Simulation summary

additional H atom in a-W4N, one simulation cell, energetically preferred site, three W atoms at 1.87, 1.87 and 1.94 Å, ZPE neglected by r²SCAN (remark: not checked against measurements; a learned potential made the glass) → solution energy Es per dissolved atom at the energetically preferred site, from H2 gas -0.25 eV
additional N atom in a-W4N, zero-point energy omitted, average of the model structures by r²SCAN (remark: not checked against measurements; the glass itself settled at a site, which makes this unsure; a learned potential made the glass) → solution energy Es per dissolved atom at the energetically preferred site, from N2 gas -1.35 eV
additional F atom in a-Ti35Al15N50, in one cell, at the most stable site, with nearby atoms Al 1.77, Ti 2.05, Al 2.61 Å away, without zero-point energy by r²SCAN (remark: not checked against measurements; a most stable site has a host atom moved to another place, and a lower one may have been missed; a learned potential made the glass) → solution energy Es per dissolved atom at the energetically preferred site, from F2 gas -5.66 eV
additional H atom in a-Cu60Zr40, 1 cell, minimum-energy site, neighbor distances d(Zr) = 2.03, 2.05, 2.10, 2.10 Å, excl. ZPE by r²SCAN (remark: this method missed its lab check on diffusion barriers; a learned potential made the glass) → solution energy Es per dissolved atom at the energetically preferred site, from H2 gas -0.90 eV
additional F atom in a-Ru70Ta30, zero-point energy omitted, average of the model structures by RPBE on rescaled r²SCAN geometries (remark: not checked against measurements; the glass itself settled at a site, which makes this unsure; a most stable site has a host atom moved to another place, and a lower one may have been missed; a learned potential made the glass) → solution energy Es per dissolved atom at the energetically preferred site, from F2 gas -1.33 eV
additional S atom in a-Ti42Si8N50, zero-point energy omitted, average of the model structures by r²SCAN (remark: not checked against measurements; the glass itself settled at a site, which makes this unsure; a most stable site has a host atom moved to another place, and a lower one may have been missed; a cell of the glass isn't fully settled; a site's energy may be too low, if the glass itself settled; a learned potential made the glass) → energy change per atom on dissolving from triplet S2 gas into the most stable site -2.79 eV